Simulation summary

DFT-r2SCAN gives Mn on the Si sublattice at the Σ3 (112)[1-10] symmetric tilt GB of CaF2-type CoSi2 (solute on the Si site 2.1 Å away from the interface plane, boundary area of 1.04 nm² per solute atom) (remark: not checked against measurements) a bulk-to-segregation-site energy difference for the solute, substitutional in bulk CoSi2 as reference (negative = exothermic segregation) of -0.30 eV.